{"formula": "cubic Ho2CdS4", "sg": "Fd-3m", "case": "at T = 300 K", "xc": "r²SCAN+rVV10", "cubic anharmonicity of the forces at classical thermal amplitudes as a percentage of the harmonic term": 20, "Γ_4ph as a percentage of Γ_total for heat-carrying phonons": 11, "coherence contribution to lattice thermal conductivity in percent": 3}
{"formula": "monoclinic NiFeS4", "sg": "P2_1/c", "xc": "r²SCAN", "energy above the ground-state hull [meV atom⁻¹]": 14, "cohesive energy per atom [eV/atom]": 3.98, "theoretical density [g cm⁻³]": 4.74}
{"formula": "triclinic Li2CuW2O8", "sg": "P-1", "case": "at T = 600 K", "xc": "r²SCAN", "upper cut-off frequency enclosing 50% of the integrated spectral thermal conductivity κ(ω) for 100 nm grains [1/cm]": 66, "upper cut-off frequency enclosing 90% of the integrated spectral thermal conductivity κ(ω) for 100 nm grains [1/cm]": 361}
{"formula": "orthorhombic Ba2Mn2O5", "sg": "Pbam", "case": "at T = 600 K", "xc": "r²SCAN+U", "lattice thermal conductivity κ_L of an individual 100 nm crystallite along the a axis [W m-1 K-1]": 2.3, "lattice thermal conductivity along the b axis within a single 100 nm grain [W m-1 K-1]": 2.1, "phonon thermal conductivity in the c direction inside one 100 nm grain [W m-1 K-1]": 3.2}